First-principles data

## monoclinic Pt3AgP (#12)
DFT-r2SCAN results
mean atomic volume: 16.7 A^3/atom

## monoclinic Bi2O2(AsO4) (#14)
DFT-r2SCAN results
heat of formation: -1.22 eV atom⁻¹